Computed values

Within transition-state theory with Eckart tunneling on PW6B95-D3(BJ)//ωB97X-D3(BJ), the gas-phase abstraction TiCpCl3 + CH3 → TiCpCl2 + CH3Cl (remark: not checked against measurements) is found to have a log10 of the high-pressure-limit rate constant (cm³ molecule⁻¹ s⁻¹) at 100 °C of -17.5, a log10 of the high-pressure-limit rate constant (cm³ molecule⁻¹ s⁻¹) at 200 °C of -16.7, a log10 of the high-pressure-limit rate constant (cm³ molecule⁻¹ s⁻¹) at 300 °C of -16.1 and a log10 of the high-pressure-limit rate constant (cm³ molecule⁻¹ s⁻¹) at 400 °C of -15.7.

interstitial Cl in amorphous In-Ga-O with an In/Ga atomic ratio of 1/5 (averaged over sites, Fermi level at EC, chemical potential from ½Cl2) was studied in HISS (remark: a learned potential made the glass; not checked against measurements), where its E_form, charge state -1 equals -1.26 eV.

An ordered monolayer of the carboxylic acid C3H6O2 (R-COOH → RCOO* + H*, R = ethyl, H* on a surface anion) on bare monoclinic ZrO2(-111) was studied in r2SCAN+rVV10 on rev-vdW-DF2 geometries (remark: not checked against measurements; a small difference, which magnifies errors), where its ΔE per added molecule (2.25 → 4.51 molecules/nm², ΔE < 0 favorable) equals -1.7 eV.

The reaction HfBr3* + F* + HBr(g) → HfBr4* + HF(g) at a top Hf atom (originally bonded to already come out onto the surface, 6.3 Å from its site, and has 6 F) on fluorinated (-111) facet of m-HfO2 carrying 18.3 F per square nanometre (1.31 nm² supercell with the surface rebuilt) was studied in ωB97M-V//r2SCAN+rVV10 (remark: not checked against measurements; a state may be metastable; the surface has many rebuilt forms, and lower ones may exist; the surface is metastable, as it has a lower form), where its reaction energy ΔE for taking up the ligand equals 0.50 eV.

The reaction Zr(NMe2)4 → C8H23N4Zr* + H* (by C-H scission; Zr(NMe2)4 = tetrakis(dimethylamido)zirconium) at a full inhibitor layer of butanethiol (bound by BuSH → C4H9* + S* + ½ H2; 2.7 per nm²), less one molecule per cell, on bare W(110) (1.48 nm² cell) was studied in rev-vdW-DF2//r2SCAN+rVV10 (remark: not checked against measurements; other bonds change too), where its reaction energy before product desorption, relative to the separated reactants equals -1.51 eV.

Within r2SCAN with semicore states, an O atom (bonded to 3 In and 1 Zn at 1.92 to 2.28 Å) in a-In–Ga–Zn–O with cation ratio In:Ga:Zn = 2:1:1 (sample 1, generated by quenching, no defect introduced) (remark: such values missed their lab check; a learned potential made the glass) is found to have a ¹⁷O quadrupole coupling constant (C_Q) of 1.77 MHz.

a vacancy of W in free-standing monolayer 2H-WTe2 was studied in HSE06, where its stable charge state, max. equals 1 e and its lower limit of the stable charge-state range equals -1 e.

wz-Al0.67Sc0.33N with a cation-site Y concentration of 8.33% ((0001) epitaxial film, biaxial strain of -2%, alloy modelled by one Al28Sc16Y4N48 SQS, spatially uniform P reversal passing through hexagonal BN-like layers) was studied in r2SCAN+rVV10 (remark: this method missed its lab check; real films switch at far lower fields), where its intrinsic coercive field from the maximum slope of the switching path, forward equals 50.7 MV/cm and its ideal coercive field from the steepest point of the switching energy profile, backward equals 42.7 MV/cm.